First-principles data

Within PET-OMat-S+D3(BJ) (machine-learned potential), Li$_{4}$CaP$_{2}$ in R-3m is found to have an E$_{form}$ of -0.93 eV per atom.

Within DFT-HSE06, MgHf$_{2}$C in R3m (remark: doubtful: it includes the strain energy of another functional's geometry) is found to have an E$_{form}$ of -0.53 eV per atom.